First-principles data

Crystal; Space group; Case; Method; Remark; Result
HfZrN2O; I4mm; -; PBEsol; -; compression modulus 161 GPa
orthorhombic Ag2 Cu2 In3 Ni4 Sn1; Imm2; -; r2SCAN; -; ΔE_f 0.0 eV per atom
HgZn2Te3; Pm; Al substituting for Zn (site 4 of 4), 1 in 8; r2SCAN; -; "lattice constant a 7.755 Å; cell parameter along the b axis 4.433 Å; lattice parameter c 10.90 Å; mean distance between the dopant and its 4 nearest neighbours 2.695 Å; ΔV/V (per-atom volumes) 1.627 %"
orthorhombic Au1 La1 S2; Pbcm; neutral S self-interstitial (S(i)), 32-atom cell, from the pure elements; vdW-DF-cx; doubtful: it includes the strain energy of another functional's geometry; formation energy E_f 0.6 eV
D019 Fe3Ga; P6_3/mmc; Pt at the Fe position (PtFe), 5.56% Pt; r2SCAN; -; "density of states N(E) averaged over approximately E_F ± 0.4 eV 0.581 states/eV per atom; spin polarisation of the electronic states near the Fermi level -41.92 %; M_tot per cell 43.4 μB; highest spin magnetic moment among all atomic sites 2.762 μB"
monoclinic Au3 Cu3 Pd1 Sn5; Cm; -; r2SCAN; -; "lattice constant a 12.77 Å; cell parameter along the b axis 4.230 Å; lattice parameter c 8.919 Å"
monoclinic B1 Bi1 Ca1 S4; C2/m; nanosheet, 1 layer; HSE06+D3; -; "⟨d_NN⟩ 2.136 Å; separation of the outermost nuclei along the surface normal 6.168 Å; lattice constant a 6.157 Å; cell parameter along the b axis 12.85 Å"
orthorhombic Sb3 Sc3 Te1 Y1; Amm2; -; PET-OMat-S (machine-learned potential); -; compression modulus 63 GPa
NiBi2; Pa-3; -; PBEsol+DMFT; -; "largest local d moment surviving at long times in the paramagnet 0.039 μB; max. d-shell μ_inst 0.970 μB"
Hf4ZrCu; P4/mmm; -; MACE-MPA-0 (machine-learned potential); -; "C44 61.75 GPa; ν (Hill average) 0.320; longitudinal wave velocity of the polycrystalline aggregate 3.733 km/s; v_t (polycrystal) 1.920 km/s; Θ_D (elastic) 233.0 K"
rhombohedral Al3 Pt1 Ta2; R-3m; -; AM05; -; density of states N(E) averaged over approximately E_F ± 0.4 eV 0.480 states/eV per atom
orthorhombic As1 Hf1; Cmcm; (001) face, 17.5 Å film; HISS; doubtful: it includes the strain energy of another functional's geometry; γ_surf 1.9 J m-2
rhombohedral Ag3 Bi3 S8 Zr1; R-3m; -; r2SCAN; -; V/N 23 Å^3/atom
rhombohedral C7 Ge1 Si6 Sn2; R3m; -; GFN1-xTB (tight binding); -; density of states N(E) averaged over approximately E_F ± 0.4 eV 0.058 states/eV per atom
CoGa2Al6; P31m; neutral Ga vacancy, 54-atom cell; HSE06; -; density of states N(E) averaged over approximately E_F ± 0.4 eV 0.274 states/eV per atom
orthorhombic Ge5 Si2; Imma; neutral Ge vacancy (VGe) (site 1 of 3), 28-atom cell; r2SCAN; doubtful: a label or description may not fit the structure that was computed; "average outward movement of the atoms coordinating the defect site -0.562 Å; maximum host-atom displacement 2.162 Å"